First-principles data

r²SCAN run on Na3Y3C2Cl4 (space group P-3m1) finished: density ρ = 3.49 g/cc, decomposition energy (negative if stable) = -11 meV/atom, cohesion energy = 4.58 eV atom⁻¹
r²SCAN+rVV10 run on CaIn2Se4 (space group Fd-3m) finished: density ρ = 4.93 g/cc, decomposition energy (negative if stable) = 96 meV/atom, cohesion energy = 3.67 eV atom⁻¹
r²SCAN+rVV10 run on Pb2CdWO6 (space group Pmn21) finished: density ρ = 9.38 g/cc, cohesion energy = 5.09 eV atom⁻¹
r²SCAN+rVV10 run on scheelite-type AgTcO4 finished: density ρ = 5.69 g/cc, decomposition energy (negative if stable) = -166 meV/atom, cohesion energy = 4.78 eV atom⁻¹
r²SCAN+rVV10 run on KCoCl3 (space group P4/mmm) finished: density ρ = 3.09 g/cc, decomposition energy (negative if stable) = 82 meV/atom, cohesion energy = 3.47 eV atom⁻¹
r²SCAN+rVV10 run on Na2PdSe2 (space group Cmc21) finished: density ρ = 4.68 g/cc, decomposition energy (negative if stable) = -31 meV/atom, cohesion energy = 3.36 eV atom⁻¹
r²SCAN run on TiOsZnSn (space group F-43m) finished: density ρ = 11.01 g/cc, decomposition energy (negative if stable) = 283 meV/atom, cohesion energy = 4.51 eV atom⁻¹
r²SCAN run on KGeRuO5 (space group C2/c) finished: density ρ = 4.71 g/cc, cohesion energy = 4.68 eV atom⁻¹
r²SCAN run on CdSiO3 (space group R-3) finished: density ρ = 6.05 g/cc, decomposition energy (negative if stable) = 151 meV/atom, cohesion energy = 5.07 eV atom⁻¹ [experiment: CdSiO3 (monoclinic, P21/c): density 5.1 g/cm³ (298 K)]
r²SCAN run on Li9Zr2N6 (space group C2) finished: density ρ = 2.90 g/cc, decomposition energy (negative if stable) = 97 meV/atom, cohesion energy = 4.05 eV atom⁻¹, DOS(EF) = 0.24 per eV per atom
r²SCAN run on VFe (space group Pm-3m) finished: density ρ = 7.01 g/cc, decomposition energy (negative if stable) = 55 meV/atom, cohesion energy = 4.72 eV atom⁻¹, DOS(EF) = 0.81 per eV per atom
r²SCAN run on Ga2HfTe4 (space group P-3m1) finished: density ρ = 6.12 g/cc, decomposition energy (negative if stable) = 7 meV/atom